Computed values

Within r²SCAN, Ga8As7N (space group No. 216) is found to have a magnetic moment of 0.00 μ_B/atom. K3Ta2TcO8F (space group No. 65) was studied in r²SCAN, where its bulk elastic modulus equals 191 GPa. Within r²SCAN, LaZnO2 (space group No. 12) is found to have an atomic volume of 18.4 Å³/atom. Within r²SCAN, TiIn2Ge (space group No. 14) is found to have an atomic volume of 21.6 Å³/atom.